Calculated properties

r2SCAN+U run on InNi2O6Sb [R3, rhombohedral] finished: B0 = 186 GPa
r2SCAN meta-GGA run on Cu4PdSc [F-43m, cubic] finished: ρ_calc = 8.37 g/cm3, energy relative to the most stable decomposition products = -29 meV per atom, cohesive energy = 4.30 eV/atom, density of states at the Fermi energy = 0.71 per eV per atom
r2SCAN+rVV10 run on Ga4GeSb2Te [I-42m, tetragonal] finished: phonon thermal conductivity κph in the direction where it is highest, from the Boltzmann equation with r2SCAN at 300 K = 14.02 W/(m·K)
r2SCAN+rVV10 run on spinel CuIn5S8, temperature: 300 finished: phonon thermal conductivity κph in the direction where it is highest, from the Boltzmann equation with r2SCAN at 300 K = 4.26 W/(m·K), κL (avg., isotopically pure, 300 K, r2SCAN-BTE) = 4.27 W/(m·K), four-phonon scattering fraction for heat-carrying modes at 300 K from the Boltzmann transport equation with r2SCAN = 10.2 %, r2SCAN BTE mean free path Λ50 at 50% thermal conductivity accumulation at 300 K = 89.1 nm, κL along a at 300 K (BTE, r2SCAN) = 4.26 W/(m·K), component of the lattice thermal conductivity tensor along b at 300 K (DFT-r2SCAN, BTE) = 4.26 W/(m·K)
HSE06 hybrid DFT run on Mg4ZnSe5 [P21], temperature: 300, grain: 20 finished: BTE-predicted c-direction phonon thermal conductivity κph at 300 K in HSE06 = 11.01 W/(m·K)
r2SCAN meta-GGA run on Co4GeMn3 (10-17) [R-3m, rhombohedral] finished: surface energy = 2.26 J/m2
derived from AMSET without the carriers' screening of phonons (r2SCAN's bands fitted to HSE06's, with spin-orbit coupling), and from the phonons' Boltzmann equation (r2SCAN+rVV10) run on Li2O2Pd [Immm, orthorhombic] finished: maximum p-type thermoelectric figure of merit at 600 K (κL scaled from 300 K) = 0.050
r2SCAN, from the optical spectrum run on Y3Bi2Te [Immm], wavelength: 1550, thickness: 10 finished: intraband plasma energy ħω_p = 3.76 eV
strained cells' stresses (r2SCAN+rVV10) run on Au2BaS2 [I4_1/amd, tetragonal] finished: input longitudinal modulus for the AMSET calculation = 57 GPa
HSE06 hybrid DFT run on inverse trirutile Cr2WO6 [P42/mnm] finished: HSE06 maximum zone-center phonon frequency without the non-analytical term correction = 888 cm^-1, HSE06 IIR of the most intense line = 3917 km/mol per formula unit, total IR intensity per unit volume (HSE06) = 130.14 km/mol per Å³, relative contribution of the most intense peak to the total infrared intensity at the HSE06 level = 32 %, wavenumber of the most intense infrared band calculated with HSE06 = 607 cm^-1
r2SCAN+rVV10 run on cubic BaO3Zr finished: B0 = 168 GPa
Boltzmann equation in r2SCAN run on FO3TiY [C2/m, monoclinic] finished: fraction of the phonon thermal conductivity carried by interband tunneling at 300 K (r2SCAN BTE) = 11.00 %, κL anisotropy (max/min) at 300 K from the r²SCAN phonon BTE = 2.49, lowest directional κL at 300 K (r2SCAN, phonon BTE) = 2.45 W/(m·K), r2SCAN BTE mode-averaged phonon linewidth normalized by frequency at 300 K = 3.20 %, κl,avg at T = 300 K (r²SCAN) = 4.21 W/(m·K)
phonons alone in r2SCAN, at 300 K run on GeSiTi [Cmcm, orthorhombic] finished: electron λ_mfp (300 K, r2SCAN, any SOC correction applied) = 13.1 nm, electron-phonon resistivity ρe-ph at T = 300 K = 20.87 μΩ cm
r2SCAN meta-GGA run on Ba2NF [R-3m] finished: average volume per atom = 23.4 A^3/atom
Boltzmann equation in the hybrid HSE06 run on GeO9V3 [Cc, monoclinic] finished: coherence fraction κC/κL at 300 K (HSE06, BTE) = 39.27 %, mean relative phonon linewidth at 300 K (BTE, HSE06) = 4.32 %
r2SCAN+rVV10 run on BaGa2Sb2O7 [R32] finished: net magnetization = 0.00 μB per atom